Computed values

In on Hf's site near the interface of amorphous HfO2 on amorphous InGa3Zn2O8, 2.2 Å into the amorphous HfO2 from interface 2, at a site bonded to 6 O
functional: HSE06 hybrid DFT
remark: one site in one model
spin-only total magnetic moment of the supercell, charge state 0: 1 Bohr magnetons
shortest bond distance from the In atom, to a neighbouring O, charge state 0: 2.020 Å
q_IAO(In), charge state 0: 1.21 e
Hirshfeld spin moment of the O atom carrying the most spin, charge state 0: 0.60 Bohr magnetons